Calculated properties

| crystal | symmetry | theory | result |
|---|---|---|---|
| Ba1 Ge2 Pd1 Pt1 | I-4m2, no. 119 | DFT-r2SCAN | density of states at the Fermi level with spin-orbit coupling 0.53 per eV per atom |
| La3Cr2AmV2O12 | P2 | r2SCAN+U | 2p-projected electron count per O site in the occupied bands 4.9; normalized first moment of the occupied O 2p projected density of states about the VBM -4.34 eV |